Computed values

With rev-vdW-DF2, we obtain for adsorbed atomic H on Si-terminated NiSi2(111) precovered with CH3 at 3.5 × 10¹⁴ cm⁻² (1.15 nm² cell) a shortest bond from adsorbate H to surface Si of 1.51 Å.
With rev-vdW-DF2, we obtain for hydrogen adatom on Si-terminated TaSi2(10-12) bearing 7.9 preadsorbed Si atoms per square nanometre (1.53 nm² cell) a shortest bond from adsorbate H to surface Si of 1.69 Å and a shortest bond from adsorbate H to surface Ta of 1.97 Å.